Calculated properties

compound	symmetry	case	theory	remark	result
Cl at the Σ5 (210)[001] symmetric tilt grain boundary in fcc Cu	-	substituting for Cu 1.1 Å from the boundary plane, one solute atom per 0.86 nm²	r²SCAN	this method missed its lab check	segregation energy relative to a substitutional site in bulk Cu (negative = favorable segregation) -1.20 eV
F/InP(110) with 12.2 F atoms nm⁻² adsorbed on the originally clean surface	-	1.47 nm² cell	r2SCAN+rVV10	a rebuilt layer, which a real surface needn't reach; this method missed its lab check on level shifts	HOMO level of the slab's upper half relative to vacuum -6.52 eV; local LUMO energy in the slab's upper half (vacuum level as zero) -4.90 eV
In-Ga-Zn oxide (amorphous, 3:1:1 metal atomic ratio)	-	O atom (neighbours In at 2.04 Å (which has 5 O), In at 2.11 Å (5 O), In at 2.15 Å (6 O); 2.53 Å from the defect) at an O vacancy holding two H (charge 0; as two H on metals; the missing O was bonded to 3 In and 1 Ga; nearest metals Ga at 1.8 Å, In at 2.3 Å, In at 2.7 Å, In at 2.7 Å and In at 3.4 Å)	r²SCAN	not checked against measurements; a learned potential made the glass; with the core hole its sign may differ	initial-state oxygen 1s core-electron binding energy minus its mean value in the film without defects -0.43 eV; O 1s binding energy shift without final-state effects, relative to the same atom in the absence of the defect -0.82 eV
the gas-phase reaction Sb(vinyl)3 → SbH(vinyl)2 + C2H2	-	-	CCSD(T)//PBE0-D3(BJ)	not checked against measurements	one-step enthalpy of the transition state relative to the reactants at 298 K 294.9 kJ mol⁻¹
Al/Ru(0001) (single adatom)	-	-	transition-state theory on PBEsol with r2SCAN+rVV10's prefactor	the same calculation in r2SCAN+rVV10 missed its lab check on barriers	k$_{hop}$ per path along the easiest direction (T = 25 °C) 3.5e+09 s⁻¹; k$_{hop}$ per path along the easiest direction (T = 100 °C) 1.4e+10 s⁻¹; k$_{hop}$ per path along the easiest direction (T = 250 °C) 7.1e+10 s⁻¹; k$_{hop}$ per path along the easiest direction (T = 400 °C) 1.7e+11 s⁻¹
single Zn-for-Al substitution 2.2 Å under the mixed Al–Rh termination of RhAl(110)	-	-	RPBE on rescaled rev-vdW-DF2 geometries	the same calculation in rev-vdW-DF2 missed its lab check on pure metals	ΔE$_{sub}$ (Zn from Zn(s), Al to Al(s)) 1.24 eV; ΔE$_{seg}$ (this site minus the equivalent site at 4.3 Å depth) 0.15 eV
4H-SiC	P6$_3$mc	vacancy on the Si sublattice complexed with a Se-on-Si substitution, in the lowest form on its migration path	DD-r2SCAN	a rival form or path lies close; the supercell may bias an open shell's anisotropy; not checked against measurements	lowest eigenvalue of the elastic dipole tensor in charge state +1, with the Fermi level at the VBM (positive for lattice expansion) -25.8 eV; middle eigenvalue of the elastic dipole tensor, charge state +1, E$_F$ at the valence band maximum (positive for lattice expansion) -3.1 eV; largest principal value of the elastic dipole tensor in charge state +1 with the Fermi level at the VBM (positive for lattice expansion) 5.2 eV
indium zinc oxide (amorphous, 1 In per 2 Zn)	-	In atom (neighbours O at 2.10, 2.11, 2.11, 2.12 and 2.20 Å; nearest metal Zn at 3.00 Å; 5.31 Å from the defect) at an O vacancy holding one H (charge 0; as H on metal; the missing O was bonded to 3 Zn; nearest metals Zn at 1.6 Å, Zn at 1.7 Å, Zn at 2.8 Å, Zn at 3.1 Å and In at 3.2 Å)	HSE06 on r2SCAN geometries	not checked against measurements; a learned potential made the glass; this method's Ga and In couplings were 30 to 70% too small in two measured radicals; the isotropic part lacks core polarization; this form is never the stable one in HSE06	Fermi contact term for ¹¹⁵In 42.6 MHz; weakest principal hyperfine coupling to the indium-115 nucleus 41.5 MHz; intermediate-magnitude principal value of the ¹¹⁵In hyperfine tensor 42.0 MHz; ¹¹⁵In A-tensor principal value (largest by absolute value) 44.2 MHz
ferroelectric o-phase (Pca21) HfO$_2$ (001) layer between two grounded Re (0001) contacts	-	8 cation planes thick, hcp Re strained to fit the film, abrupt single-domain model, polarization counted from cubic fluorite	r2SCAN+rVV10	not checked against measurements; the electrode is strained by up to 5.3%	internal electric field along the film normal (positive along the polarization) 6.1 MV/cm
gas-phase electron-impact dissociative ionization TaOBr + e⁻ → O⁺ + TaBr + 2e⁻	-	-	r2SCAN-D4//ωB97X-D3(BJ)	not checked against measurements; a ground state's spin is unsure	thermodynamic threshold (T = 0 K) 22.12 eV
a free-standing (100) film of 6 cation layers cut from polar orthorhombic (Pca21) HfO2	-	polar axis c, with 2 × (O replaced by 2 F) on each face per 25 Å² cell	one-shot HSE06 on r2SCAN+rVV10 orbitals and geometries	not checked against measurements; the k-mesh can miss a band edge	ionization energy averaged over both surfaces 10.33 eV; electron affinity referenced to the mean vacuum level of the two surfaces 3.98 eV; calculated band gap E$_g$ (counting any surface states) 6.35 eV
the gas-phase dissociative ionization e⁻ + Hf(GeH3)Cl3 → Hf(GeH3)Cl2⁺ + Cl + 2 e⁻	-	-	B2GP-PLYP-D3(BJ)//ωB97X-D3(BJ)	not checked against measurements	thermodynamic threshold (T = 0 K) 12.77 eV
H(ads) on Rh(211) precovered with C5H5 at 2.2 groups/nm²	-	1.78 nm² cell	rev-vdW-DF2	this method missed its lab check on clean surfaces	E$_{form}$ (ref. H$_2$(g)) -0.49 eV
gallium zinc oxide (amorphous, 2 Ga per 1 Zn)	-	O atom (bonded to 2 Ga and 1 Zn; 2.49 Å from the defect) at an O vacancy holding two H (charge 0; as two H on metals; the missing O was bonded to 3 Ga; nearest metals Ga at 1.9 Å, Ga at 2.0 Å, Ga at 2.4 Å, Ga at 3.3 Å and Ga at 3.4 Å)	r²SCAN	such values missed their lab check; a learned potential made the glass	¹⁷O quadrupole coupling constant (C_Q) 5.78 MHz; η (EFG) 0.52
Si$_{0.5}$Ge$_{0.5}$(100)-(2×1) with its dimer atoms each bearing one F	-	etch step (*Ge)2(*SiF)GeF + HF(g) → (*Ge)(*SiF)GeF2 + *GeH (HF breaking the Ge-Ge back bond), 1.22 nm² cell	r2SCAN+rVV10	one random arrangement of the alloy	new Ge–F bond length in the product 1.73 Å; new Ge–H bond length in the product 1.53 Å
Hf-Al compound HfAl	Cmcm	native Al interstitial	GGA-PBEsol	the same calculation in r2SCAN missed its lab check on diffusion in compounds	migration energy along a 0.19 eV; activation energy for diffusion along a (formation + migration), stoichiometric crystal at 300 °C 3.29 eV; migration energy E$_m$ (∥ b) 1.46 eV; activation energy for diffusion along b (formation + migration), stoichiometric crystal at 300 °C 4.56 eV; c-axis migration barrier 1.42 eV; E$_a$ of diffusion along [001], formation energy included, stoichiometric material at 300 °C 4.51 eV
InGaZnO$_4$ in the amorphous state	-	O atom (bonded to 1 In, 2 Ga and 1 Zn; to 2 Ga and 1 Zn without the defect; 3.25 Å from the defect) at an O vacancy (charge +2; the missing O was bonded to 1 In, 2 Ga and 1 Zn; nearest metals In at 2.3 Å, Zn at 2.3 Å, Ga at 2.4 Å, Ga at 2.7 Å and Ga at 2.9 Å)	r²SCAN	not checked against measurements; a learned potential made the glass; includes a lasting rearrangement of the glass; without the cell's charged background, about 0.2 eV higher per unit of positive charge; with the core hole its sign may differ	initial-state oxygen 1s core-electron binding energy minus its mean value in the film without defects 0.19 eV; O 1s binding energy shift without final-state effects, relative to the same atom in the absence of the defect -0.40 eV
gaseous TeMe(SMe)	-	name: (methanethiolato)(methyl)tellurium	binary-encounter-Bethe (BEB) theory on Hartree-Fock orbitals with an ωB97M-V threshold	not checked against measurements	σ$_{ion}$ (total, electron impact, 10 eV) 0.762 Å²; σ$_{ion}$ (total, electron impact, 12 eV) 1.94 Å²; σ$_{ion}$ (total, electron impact, 15 eV) 4.00 Å²; σ$_{ion}$ (total, electron impact, 20 eV) 7.38 Å²; σ$_{ion}$ (total, electron impact, 30 eV) 11.8 Å²; σ$_{ion}$ (total, electron impact, 50 eV) 14.7 Å²
reaction MoOBr(g) + e⁻ → MoO(g) + Br⁻(g)	-	-	r2SCAN-D4//ωB97X-D3(BJ)	not checked against measurements	thermodynamic threshold (T = 0 K) 0.79 eV
stack of α-In2Se3-type Ga2Se3 (fourfold side up), α-In2Se3-type Ga2Se3 (fourfold side down) and α-In2Se3-type Ga2Se3 (fourfold side down) (bottom to top) in AcBbA BaAcB AbBcA stacking	-	sites lettered from the bottom, anions in capitals	optB86b-vdW	not checked against measurements; rough, as the gap is nearly or fully closed	ΔV (electrostatic potential averaged over atomic sites, layer 2 − layer 1, counted from the bottom) 102.4 mV; ΔV (electrostatic potential averaged over atomic sites, layer 3 − layer 2, counted from the bottom) -822.0 mV
MIM structure with a monoclinic ZrO$_2$(010) dielectric, TiN(001) electrodes and 5.5 × 10¹⁴ cm⁻² of excess O	-	O atom (bonded to 1 Ti at 1.98 Å and 2 Zr at 2.04 to 2.17 Å; 2.5 Å from the defect's centre; 1.9 Å into the monoclinic ZrO2(010) from the electrode's outer plane) at an O vacancy (2.0 Å into the monoclinic ZrO2(010) from the electrode's outer plane) in a stack	PBEsol ΔSCF on r2SCAN geometries	atoms' shifts narrowly missed their lab check; one small model of the interface; includes a wider rearrangement of the stack; atoms move off their sites; the defect has rebonded away from its first site	E$_B$(O 1s, with defect) − E$_B$(O 1s, same atom without defect) 0.49 eV; initial-state O 1s binding energy shift relative to the same atom in the defect-free structure 0.20 eV; O 1s chemical shift due to final-state effects, relative to the same atom in the defect-free system 0.29 eV
titanium nitride (Ti$_2$N)	P4$_2$/mnm	Co-on-N substitution, rich limits set by the pure elements or spontaneous vacancies, ignoring other compounds	optB86b-vdW on r2SCAN geometries	not checked against measurements	E$_{sol}$(Co), Ti-rich, μ_Co = E$_{bulk}$(Co) 1.75 eV; E$_{sol}$(Co), N-rich, μ_Co = E$_{bulk}$(Co) 6.10 eV
2-atom W cluster on the Ir(111) surface	-	lowest flat-lying form	r2SCAN+rVV10	-	shortest intracluster W–W distance 2.62 Å; nearest-neighbour distance to surface Ir 2.32 Å; Q$_{Bader}$ of the cluster 1.37 e; net Hirshfeld spin moment of the cluster 1.0 μB; adhesion energy relative to the free cluster frozen in its supported geometry (positive = bound) 10.47 eV
Hf$_{0.5}$Zr$_{0.5}$O$_2$:(Ca,W) in the polar Pca2₁ phase, on 6.25% and 6.25% of cation sites respectively	-	stress-free, one quasi-random Hf14Zr14Ca2W2O64 cell	r²SCAN	not checked against measurements	unit-cell dimension a 5.271 Å; lattice constant b 5.060 Å; c-axis lattice constant 5.089 Å
gaseous Ir(Me-amd)2	-	name: bis(N,N'-dimethylacetamidinato)iridium	ωB97M-V without VV10//ωB97X-D3(BJ)	not checked against measurements	electronic contribution to the mean static polarizability 26.8 Å3
Ni adatom on a freestanding 1T-phase ZrS$_2$ monolayer	-	-	dielectric-dependent range-separated hybrid r2SCAN	depends on the cell's size; such values missed their lab check	acceptor ionization energy (0/-) 2.51 eV; E$_{CBM}$ - E(0/-) 0.35 eV; ε(0/-1) − E$_{vac}$ -5.00 eV; E(-/2-) - E$_{VBM}$ 2.90 eV; E$_{CBM}$ - E(-/2-) -0.04 eV; ε(-1/-2) − E$_{vac}$ -4.61 eV
CaZrO$_3$ perovskite	-	(001) film at -2% biaxial strain, space group P21/m, pseudocubic axes a ≤ b	PBEsol on r2SCAN+rVV10 geometries	not checked against measurements	avg. Ca Born effective charge (BEC, aa component) 2.43 e; average Ca Born charge Z* parallel to b 2.33 e; average Born effective charge of Ca along the c axis 2.46 e; avg. Zr Born effective charge (BEC, aa component) 5.92 e; average Zr Born charge Z* parallel to b 5.75 e; average Born effective charge of Zr along the c axis 5.76 e
aqueous-phase HF attack cleaving the Ge–N linkage of the Ge(OH)$_3$-NHGe(OH)$_3$ cluster representing an oxidized germanium nitride surface	-	3 further explicit waters, etchant at 1 mol/L, associative path	LC-ωPBE-D3(BJ)/SMD//B3LYP-D4	this method missed its lab check; the change with temperature is unreliable	log10(k$_{Eyring}$/s⁻¹) per bond at 80 °C with 1 mol/L etchant 6.7
pristine monoclinic ZrO$_2$($\bar{1}$11)	-	N atom (in C6H18N3Zr; bonded to 2 C and Zr, and to Zr of the surface; N-C 1.46 to 1.47 Å, N-Zr 2.24 Å, N-surface Zr 2.32 Å) of reacted Zr(NMe2)4 (split into C6H18N3Zr (on O and Zr) and C2H6N (on Zr)), coverage 0.75 per nm²	r2SCAN ΔSCF on r2SCAN+rVV10 geometries	not checked against measurements; other products may be lower	N 1s core-level shift relative to N bonded to 2 C and Zr in gas-phase Zr(NMe2)4 0.36 eV; nitrogen 1s binding-energy shift due to initial-state effects, relative to N bonded to 2 C and Zr in an isolated TDMAZr molecule 1.46 eV; final-state (screening) part of the N 1s shift (relative to N bonded to 2 C and Zr in gaseous Zr(NMe2)4) -1.10 eV
gas-phase dissociative electron attachment e⁻ + Si(nBu)F3 → SiF3 + nBu⁻	-	-	PBE0-D3(BJ)//ωB97X-D3(BJ)	not checked against measurements	thermodynamic threshold (T = 0 K) 4.22 eV
indium gallium oxide (amorphous, 3 In per 1 Ga)	-	In atom (bonded to 6 O; 2.99 Å from the defect) at an O vacancy holding two H (charge 0; as two H on metals; the missing O was bonded to 3 In; nearest metals In at 1.9 Å, In at 2.1 Å, In at 2.1 Å, In at 3.7 Å and In at 3.7 Å)	r²SCAN	such values missed their lab check, which had only other elements; a learned potential made the glass	C_Q(¹¹⁵In) 184 MHz; η (EFG) 0.73
Mg-substituted wurtzite GaN, 12.5% on cation sites, with 4.17% of N sites vacant to compensate	-	stress-free, one quasi-random Ga42Mg6N46 cell	HSE	this method missed its lab check	calculated band gap E$_g$ (counting any defect levels) 1.62 eV